DFT results

h-BN (P63/mmc), C on B's site next to a vacancy of B, at the measured lattice, charge -1, spin 1/2, about Cs symmetry, nucleus: B with 3 N at 1.39 to 1.47 Å, 1.39 Å from the atom with the most spin
functional: hybrid DFT (HSE06)
remark: in a test radical the isotropic part was over 25% off the all-electron value
principal ¹¹B hyperfine value (smallest in size): -1.79 MHz
principal ¹¹B hyperfine value (middle in size): -10.1 MHz
principal ¹¹B hyperfine value (largest in size): -13.8 MHz
core-polarization part of the isotropic ¹¹B hyperfine coupling: 1.67 MHz